First-principles data

According to rev-vdW-DF2, TaBr2 adsorbed on N-terminated ε-TaN(10-11) has a shortest bond from adsorbate Ta to surface N of 1.95 Å, a shortest bond from adsorbate Ta to surface Ta of 2.75 Å, a shortest bond from adsorbate Br to surface Ta of 2.66 Å and a longest Ta-Br bond length within the adsorbate of 2.62 Å.